First-principles data

At the r2SCAN+rVV10 level, orthorhombic CsReCl4 (space group Ama2, no. 40) shows a ⟨V_Bader⟩(Cs) of 37.2 Å3, a ⟨V_Bader⟩(Re) of 13.3 Å3 and a ⟨V_Bader⟩(Cl) of 28.8 Å3.
According to r2SCAN+rVV10, YAgP2S6 (space group P-31c) has a ⟨V_Bader⟩(Ag) of 19.2 Å3, a ⟨V_Bader⟩(Y) of 14.5 Å3, a ⟨V_Bader⟩(P) of 10.9 Å3 and a ⟨V_Bader⟩(S) of 28.1 Å3.